DFT results

Within HISS, CuGaLa (Imm2) is found to have a calculated energy band gap of 0.0 eV.
Within MS-B86bl, BaCd2 (P6/mmm) (remark: doubtful: it relaxed to a cell whose proportions differ from the given one's by over 8%) is found to have a calculated energy band gap of 0.0 eV.
BeMg3SeTe3 (Cm) was studied in HSE, where its calculated energy band gap equals 2.9 eV.
Within HISS, KLaRbSTe3Y (Pm) is found to have a calculated energy band gap of 2.5 eV.
Within B1WC, AgBr2Cs (P4/mmm) is found to have a calculated energy band gap of 2.4 eV.
ZrSn2S6 (R-3) was studied in RS-DDH, where its calculated energy band gap equals 1.4 eV.
Within GLLB-SC, solid hydrogen peroxide (HO) (P41212) (at 6 GPa) is found to have a calculated energy band gap of 8.0 eV.
Pb3Se2SnTe2 (R3m) was studied in HSE, where its calculated energy band gap equals 0.6 eV.
P3PdZr2 (P-4m2) was studied in HSE, where its calculated energy band gap equals 0.0 eV.
Within HSE, BiOSe (I4/mmm) is found to have a calculated energy band gap of 1.0 eV.
Ge5C (I-4m2) was studied in GGA-PBEsol, where its calculated energy band gap equals 0.0 eV.
Within HSE, Ga2InSb3 (Pmm2) is found to have a calculated energy band gap of 0.4 eV.
Within PBE0, Ca2AgAs (Fm-3m) (remark: doubtful: the k-points may have missed a band edge, or a crossing of bands) is found to have a calculated energy band gap of 0.7 eV.
Within HSE, Ag3Y2 (I4/mmm) is found to have a calculated energy band gap of 0.0 eV.
Within HSE, AlAs4Ga3 (P3m1) is found to have a calculated energy band gap of 1.5 eV. Experiment gives Ga0.75Al0.25As (alloy, F-43m) a band gap of 1.81 eV (film, 300 K, direct, reflectivity).
Ag2Mg2P4Sr3 (P-3m1) was studied in SCAN0, where its calculated energy band gap equals 1.7 eV.
Co3Ir5Nb4 (P2/m) was studied in HSE12s, where its calculated energy band gap equals 0.0 eV.
Cu3Hg2In3Te8 (P-4) was studied in HSE, where its calculated energy band gap equals 0.7 eV.
Within WC, KN3 (R-3m) is found to have a calculated energy band gap of 4.3 eV.
Within HSE, PtSeTe (P3m1) is found to have a calculated energy band gap of 0.0 eV.
Within GGA-PBEsol, Ba2Bi2Cd (Cmc2_1) (remark: doubtful: the gap is so narrow that the bands may be crossed or inverted) is found to have a calculated energy band gap of 0.1 eV.
Within evGW0@r2SCAN, As2S4Sr (P1) is found to have a calculated energy band gap of 2.7 eV.
LaOSe (I4/mmm) (using the LaSO cell parameters) was studied in PBEsol0, where its calculated energy band gap equals 3.0 eV.
Within GGA-PBEsol, As3B4Ga2Sb3 (P3m1) (biaxial ε_∥ = -1%, (0001) plane) is found to have a calculated energy band gap of 0.2 eV.
Al4InP3Se3 (Pmm2) (using the Al4GaP3Se3 cell parameters) was studied in r²SCAN, where its calculated energy band gap equals 1.4 eV.
AuCuGa2Se4 (I-4) was studied in CAM-B3LYP, where its calculated energy band gap equals 3.3 eV.
Ag2AuZn3 (R-3m) was studied in HSE, where its calculated energy band gap equals 0.0 eV.
AgCuAl4 (R-3m) (on the lattice of RuCuAl4) was studied in HSE, where its calculated energy band gap equals 0.0 eV.
AuSnSr (P4/nmm) was studied in HISS, where its calculated energy band gap equals 0.0 eV.
Within AM05, Nb4TaC2N3 (P-6m2) is found to have a calculated energy band gap of 0.0 eV.
CdHg2ZnTeS3 (Amm2) (+6.75% shear strain between [010] and [001]) was studied in HSE, where its calculated energy band gap equals 0.9 eV.
Within HSE, MgZn2Cd2Te5 (P1) is found to have a calculated energy band gap of 2.2 eV.